transition-state theory on CCSD(T)//PBE0-D3(BJ) run on gas-phase reaction Zn(OiPr)2 → ZnH(OiPr) + Me2CO (remark: not checked against measurements) finished: base-10 logarithm of the high-pressure limiting rate constant (in s⁻¹) at 200 °C = -2.3, base-10 logarithm of the high-pressure limiting rate constant (in s⁻¹) at 300 °C = 0.4, base-10 logarithm of the high-pressure limiting rate constant (in s⁻¹) at 400 °C = 2.3
transition-state theory on ωB97M(2)//PBE0-D3(BJ) run on gas-phase reaction AsH2(OtBu) → AsH + tBuOH (remark: not checked against measurements; the products need a change of spin) finished: base-10 logarithm of the high-pressure limiting rate constant (in s⁻¹) at 200 °C = -9.5, base-10 logarithm of the high-pressure limiting rate constant (in s⁻¹) at 300 °C = -5.5, base-10 logarithm of the high-pressure limiting rate constant (in s⁻¹) at 400 °C = -2.7
transition-state theory on r²SCAN-D4//PBE0-D3(BJ) run on gas-phase reaction Si(NHEt)(OMe)3 → SiH(OMe)3 + HN=CHMe (remark: not checked against measurements) finished: base-10 logarithm of the high-pressure limiting rate constant (in s⁻¹) at 200 °C = -20.5, base-10 logarithm of the high-pressure limiting rate constant (in s⁻¹) at 300 °C = -14.6, base-10 logarithm of the high-pressure limiting rate constant (in s⁻¹) at 400 °C = -10.5
transition-state theory on PBE0-D3(BJ) run on gas-phase reaction Ti(iPr)Cl3 → TiHCl3 + propene (remark: not checked against measurements; the saddle lies below the separated products) finished: base-10 logarithm of the high-pressure limiting rate constant (in s⁻¹) at 200 °C = -2.6, base-10 logarithm of the high-pressure limiting rate constant (in s⁻¹) at 300 °C = 0.1, base-10 logarithm of the high-pressure limiting rate constant (in s⁻¹) at 400 °C = 2.0
transition-state theory on CCSD(T)//PBE0-D3(BJ) run on gas-phase reaction SbH2(SH) → SbH + H2S (remark: not checked against measurements; the products need a change of spin) finished: base-10 logarithm of the high-pressure limiting rate constant (in s⁻¹) at 200 °C = -5.4, base-10 logarithm of the high-pressure limiting rate constant (in s⁻¹) at 300 °C = -2.1, base-10 logarithm of the high-pressure limiting rate constant (in s⁻¹) at 400 °C = 0.2
transition-state theory on r²SCAN-D4//PBE0-D3(BJ) run on gas-phase reaction Bi(OtBu)3 → Bi(OH)(OtBu)2 + Me2C=CH2 (remark: not checked against measurements) finished: base-10 logarithm of the high-pressure limiting rate constant (in s⁻¹) at 200 °C = -9.4, base-10 logarithm of the high-pressure limiting rate constant (in s⁻¹) at 300 °C = -5.3, base-10 logarithm of the high-pressure limiting rate constant (in s⁻¹) at 400 °C = -2.4
transition-state theory on ωB97M(2)//PBE0-D3(BJ) run on gas-phase reaction PbH2 → Pb + H2 (remark: not checked against measurements; the products need a change of spin) finished: base-10 logarithm of the high-pressure limiting rate constant (in s⁻¹) at 200 °C = 2.5, base-10 logarithm of the high-pressure limiting rate constant (in s⁻¹) at 300 °C = 4.4, base-10 logarithm of the high-pressure limiting rate constant (in s⁻¹) at 400 °C = 5.7
transition-state theory on PBE0-D3(BJ) run on gas-phase reaction PH2(vinyl) → PH + C2H4 (remark: not checked against measurements; the saddle lies below the separated products; the products need a change of spin) finished: base-10 logarithm of the high-pressure limiting rate constant (in s⁻¹) at 200 °C = -8.4, base-10 logarithm of the high-pressure limiting rate constant (in s⁻¹) at 300 °C = -4.6, base-10 logarithm of the high-pressure limiting rate constant (in s⁻¹) at 400 °C = -1.9
transition-state theory on ωB97M-V//PBE0-D3(BJ) run on gas-phase reaction Y(NiPr2)3 → YH(NiPr2)2 + iPrN=CMe2 (remark: not checked against measurements; the saddle lies below the separated products) finished: base-10 logarithm of the high-pressure limiting rate constant (in s⁻¹) at 200 °C = 1.8, base-10 logarithm of the high-pressure limiting rate constant (in s⁻¹) at 300 °C = 4.4, base-10 logarithm of the high-pressure limiting rate constant (in s⁻¹) at 400 °C = 5.8
transition-state theory on ωB97M-V//PBE0-D3(BJ) run on gas-phase reaction Si(OiPr)4 → SiH(OiPr)3 + Me2CO (remark: not checked against measurements) finished: base-10 logarithm of the high-pressure limiting rate constant (in s⁻¹) at 200 °C = -19.5, base-10 logarithm of the high-pressure limiting rate constant (in s⁻¹) at 300 °C = -13.7, base-10 logarithm of the high-pressure limiting rate constant (in s⁻¹) at 400 °C = -9.6
transition-state theory on ωB97M-V//PBE0-D3(BJ) run on gas-phase reaction Sn(NiPr2)4 → SnH(NiPr2)3 + iPrN=CMe2 (remark: not checked against measurements) finished: base-10 logarithm of the high-pressure limiting rate constant (in s⁻¹) at 200 °C = -14.3, base-10 logarithm of the high-pressure limiting rate constant (in s⁻¹) at 300 °C = -9.4, base-10 logarithm of the high-pressure limiting rate constant (in s⁻¹) at 400 °C = -6.0
transition-state theory on PBE0-D3(BJ) run on the gas-phase reaction Ti(NMe2)3(NiPr2) → Ti(NHiPr)(NMe2)3 + propene (remark: not checked against measurements) finished: base-10 logarithm of the high-pressure limiting rate constant (in s⁻¹) at 200 °C = -17.4, base-10 logarithm of the high-pressure limiting rate constant (in s⁻¹) at 300 °C = -12.1, base-10 logarithm of the high-pressure limiting rate constant (in s⁻¹) at 400 °C = -8.3
transition-state theory on ωB97M(2)//PBE0-D3(BJ) run on gas-phase reaction Sr(OEt)2 → Sr(OH)(OEt) + C2H4 (remark: not checked against measurements) finished: base-10 logarithm of the high-pressure limiting rate constant (in s⁻¹) at 200 °C = -15.3, base-10 logarithm of the high-pressure limiting rate constant (in s⁻¹) at 300 °C = -10.3, base-10 logarithm of the high-pressure limiting rate constant (in s⁻¹) at 400 °C = -6.8
transition-state theory on r²SCAN-D4//PBE0-D3(BJ) run on gas-phase reaction BH2(NHtBu) → BH + tBuNH2 (remark: not checked against measurements; the saddle lies below the separated products; the program warned about an electronic state) finished: base-10 logarithm of the high-pressure limiting rate constant (in s⁻¹) at 200 °C = -39.5, base-10 logarithm of the high-pressure limiting rate constant (in s⁻¹) at 300 °C = -29.5, base-10 logarithm of the high-pressure limiting rate constant (in s⁻¹) at 400 °C = -22.4
transition-state theory on PBE0-D3(BJ) run on the gas-phase reaction ZnH(hmds) → Zn + SiMe3(NHSiMe3), hmds: bis(trimethylsilyl)amido (remark: not checked against measurements) finished: base-10 logarithm of the high-pressure limiting rate constant (in s⁻¹) at 200 °C = -17.2, base-10 logarithm of the high-pressure limiting rate constant (in s⁻¹) at 300 °C = -11.8, base-10 logarithm of the high-pressure limiting rate constant (in s⁻¹) at 400 °C = -8.0
transition-state theory on r²SCAN-D4//PBE0-D3(BJ) run on the gas-phase reaction SiHMe(OEt)2 → SiHMe(OH)(OEt) + C2H4 (remark: not checked against measurements) finished: base-10 logarithm of the high-pressure limiting rate constant (in s⁻¹) at 200 °C = -13.7, base-10 logarithm of the high-pressure limiting rate constant (in s⁻¹) at 300 °C = -9.0, base-10 logarithm of the high-pressure limiting rate constant (in s⁻¹) at 400 °C = -5.6